{"formula": "rhombohedral InGa3AlN5", "sg": "R3m", "case": "-0.8% biaxial strain in the (0001) plane", "xc": "PBEsol", "remark": "without LO-TO splitting", "highest-frequency Γ mode without LO–TO splitting [cm-1]": 769}
{"formula": "rhombohedral RuNi4", "sg": "R-3m", "xc": "HISS", "remark": "doubtful: the cell isn't fully relaxed", "magnetic moment per atom [μB per atom]": 1.0}